Computed values

Q: What does DFT (r2SCAN) give for fluorine at the asymmetric Σ75 (3 -4 0)/(2 -11 10) grain boundary with 52.2° misorientation in body-centered cubic tungsten (lowest arrangement found, 2.66 solute atoms per nm²) (remark: the solute changed the boundary's structure)?
A: The shortest F-W distance is 2.06 Å, the mean Bader charge of the F solute atoms is -0.76 e and the mean Voronoi volume of the F solute atoms is 13.2 Å³.

Task: estimate the DFT (r2SCAN) result for diffusion of interstitial F in tungsten mononitride (space group Pm-3m, cubic) (at rest F takes a site of N and pushes that atom out, at the highest saddle for diffusion in three dimensions, F next to 3 W and 3 N).
Answer: shortest F-W distance 1.95 Å, shortest F-N distance 2.15 Å, distance of F from the nearest ideal W site 1.68 Å and length of F's hop 2.61 Å